Computed values

## orthorhombic Al<sub>2</sub>CaO<sub>4</sub> [Pna2<sub>1</sub>, no. 33]
HSE results
calculated band gap: 6.18 eV

## huntite-type YGa<sub>3</sub>B<sub>4</sub>O<sub>12</sub> [R32, no. 155]
HSE results
calculated band gap: 6.77 eV